Li2ZnSnTe4 (#121), face: (1 1 8) | r2SCAN+rVV10 (remark: with most of the surface rearranged) | share of the equilibrium shape on {118}: 0.0 %
BaSn3 (#194) | r2SCAN | net moment: 0.00 μB/atom
MgZn4Te5 (I-4) | HSE06 | theoretical least direct gap: 2.50 eV | theoretical band gap with spin-orbit coupling: 2.19 eV
Ag3TeS (#14) | r2SCAN+rVV10 | bulk modulus: 46 GPa
SrPt4As6 (#15), (001) surface plane | r2SCAN (remark: may be polar) | surface energy: 1.19 J/m2
BeZnSi2As4 (#82), substitutional Sb on the Si site (SbSi) | the study of a defect in HSE06 (with r2SCAN's lattice and size correction) | defect's donor level by HSE06, below the conduction-band bottom: 0.42 eV | defect's acceptor level by HSE06, above the valence-band top: 1.70 eV | defect's deepest level by HSE06, from the nearer band edge: 0.42 eV
Mn6SbO12 (#148) | r2SCAN | density: 5.40 g/cm³ | energy above competing phases: 71 meV/atom | cohesive energy: 4.86 eV/atom | states at Fermi level: 0.19 per eV per atom
MnPt6Zn5 (#65), (100) surface plane | r2SCAN | work function: 4.67 eV
PdAg2S (Cmcm), (010) surface | RPBE | surface energy: 0.34 J/m2
Nb2Pt (P42/mnm) | r2SCAN | shear modulus: 107 GPa | Young's modulus: 277 GPa
Y2Se5O13 (#2) | the study of doping limits (r2SCAN+rVV10, against HSE06's band edges) | n-type doping limit below the conduction-band bottom: 1.72 eV
Ca2AuP (#166) | r2SCAN+rVV10 | shear modulus: 25 GPa | Young's modulus: 62 GPa